Calculated properties

With DFT-PBE, we obtain for AuBi2 (Fm-3m, cubic) (constrained to the AuIn2 lattice) a DOS within ~0.2 eV of EF of 0.229 states/eV per atom, a mean Fermi speed of 14.24 10⁵ m/s, a VRH shear modulus G of 7.44 GPa, a Young's modulus E in the Hill approximation of 21.93 GPa, an elastic constant C11 of 171.1 GPa and an elastic constant C12 of 124.5 GPa.
With WC, we obtain for hcp Sc a DOS within ~0.2 eV of EF of 1.997 states/eV per atom and a mean Fermi speed of 2.316 10⁵ m/s.
Calculations on Sn3SiC4 (P-43m, cubic) with SevenNet-l3i5 (machine-learned potential) yield an atomic volume of 14.7 Å3/atom.
With HSE06@PBE, we obtain for AgTaO3 (R-3c, rhombohedral) a computed electronic band gap of 3.75 eV.
Calculations on TiCl4 (P2/c) with DFT (LDA) yield a computed electronic band gap of 2.30 eV.
Calculations on YScIn2N4 (Pm, monoclinic) (+3% biaxial strain parallel to (001)) with DFT-PBEsol yield an electron effective mass of 0.18 m₀.
Calculations on VPt2Se6 (C2/m, monoclinic) with r²SCAN+rVV10 yield a magnetic moment of 0.18 Bohr magnetons per atom.
With DFT-r2SCAN, we obtain for PbCdSeTe (R3m, rhombohedral) (remark: doubtful: it includes the strain energy of another functional's geometry) a ΔEf of -0.53 eV per atom.